First-principles data

We ran r²SCAN on indium (space group I4/mmm, #139) (body-centred tetragonal structure, in tension along [001], other stresses relaxed) (remark: in r2SCAN the structure is unstable, or nearly so, even before it's strained) and found that its distance between the In-In neighbours that the load stretches most (at 42.5% tensile strain) is 4.173 Å, its distance between the In-In neighbours that the load stretches most (at 45% tensile strain) is 4.227 Å, its distance between the In-In neighbours that the load stretches most (at 47.5% tensile strain) is 4.281 Å and its distance between the In-In neighbours that the load stretches most (at 50% tensile strain) is 4.335 Å.